Computed values

* Nb4Ta2As3P3 (space group Imm2, orthorhombic), neutral As vacancy (V_As) (site 1 of 3), 48 atoms per supercell: r2SCAN meta-GGA average displacement of first-nearest-neighbor atoms away from the defect site 0.002 Å, largest host-atom relaxation distance 0.067 Å
* BaCa2LaNi (space group P4/mmm), neutral Ba vacancy, 30-atom cell: r2SCAN meta-GGA average displacement of first-nearest-neighbor atoms away from the defect site -0.140 Å, largest host-atom relaxation distance 0.217 Å
* Cs2KCdF6 (space group C2/m), neutral Cs vacancy, 30-atom cell: DFT (PBEsol) average displacement of first-nearest-neighbor atoms away from the defect site 0.166 Å, largest host-atom relaxation distance 0.344 Å
* TiTa3Mg4N8 (space group R-3m, rhombohedral), neutral Mg vacancy (V_Mg) (site 2 of 2), 32 atoms per supercell: r2SCAN meta-GGA average displacement of first-nearest-neighbor atoms away from the defect site 0.094 Å, largest host-atom relaxation distance 0.105 Å
* Nb2WMoSe8 (space group P3m1), neutral Nb vacancy (site 2 of 2), 36-atom cell: r²SCAN+rVV10 average displacement of first-nearest-neighbor atoms away from the defect site -0.046 Å, largest host-atom relaxation distance 0.064 Å
* ordered In0.75Ga0.125Al0.125N (space group Pm, monoclinic), neutral N vacancy (V_N) (site 6 of 8), 32 atoms per supercell: r2SCAN meta-GGA average displacement of first-nearest-neighbor atoms away from the defect site -0.071 Å, largest host-atom relaxation distance 0.097 Å
* NbTa2HfC4 (space group Pmm2, orthorhombic), neutral Hf vacancy (V_Hf), 32 atoms per supercell: r2SCAN meta-GGA average displacement of first-nearest-neighbor atoms away from the defect site 0.030 Å, largest host-atom relaxation distance 0.082 Å
* PtIrGe (space group F-43m, cubic), neutral Ge on the Pt site (Ge_Pt), 24 atoms per supercell: r2SCAN meta-GGA average displacement of first-nearest-neighbor atoms away from the defect site 0.087 Å, largest host-atom relaxation distance 0.087 Å
* PtCu3Al (space group R3m), neutral Cu vacancy (next to 3 Al and 9 Cu), 35-atom cell: r2SCAN meta-GGA average displacement of first-nearest-neighbor atoms away from the defect site -0.009 Å, largest host-atom relaxation distance 0.038 Å
* HgCd5S3Se3 (space group Cm, monoclinic), neutral Se vacancy (V_Se) (site 3 of 3), 36 atoms per supercell: HSE06 hybrid DFT average displacement of first-nearest-neighbor atoms away from the defect site -0.347 Å, largest host-atom relaxation distance 0.677 Å
* Cd2BiAsO6 (space group Cmc21), neutral O vacancy (site 2 of 4), 40-atom cell: r2SCAN meta-GGA average displacement of first-nearest-neighbor atoms away from the defect site -0.326 Å, largest host-atom relaxation distance 0.817 Å
* RuCa6O8 (space group I4/mmm, tetragonal), neutral Ru on the Ca site (Ru_Ca), 30 atoms per supercell: DFT (PBEsol) average displacement of first-nearest-neighbor atoms away from the defect site -0.146 Å, largest host-atom relaxation distance 0.192 Å